Simulation summary

Formula; Symmetry; System; Method; Volume [Å³/atom]
ordered Sc₂Cd₀.₅Zn₀.₅Cu; R3̄m; -; DFT (r2SCAN); 18.6
Ir8Te5S7; P1; -2.4% biaxial strain in the (001) plane; DFT (PBEsol); 17.8
Pb₃Mg₃Se₂Te₄; Cm; -; DFT (PBEsol); 34.6
LiAg₃HfTe₄; P4̄3m; -; hybrid DFT (HSE06); 30.8
Ir₂PbGa₂; P6₃/mmc; -; DFT (PBEsol); 18.4
Fe3PtNi4; Pmmm; +1% uniaxial strain along [100]; PET-OMat-S (machine-learned potential); 11.9
C₂H₁₄F₄O₅SeZr; P1̄; -; rVV10; 9.6
TaNb2VO10; Cm; at 6 GPa; DFT (PBEsol); 12.2
CsNaPo; P4/nmm; -; PET-MAD-S 1.6 (machine-learned potential); 42.5
LiNbFeSn; F4̄3m; +0.5% biaxial strain in the (001) plane; DFT (PBEsol); 14.2
NiGe3S4; Pmmm; -; DFT (PBEsol); 16.9
In₅SbAlN₇; R3m; -; DFT (r2SCAN); 12.4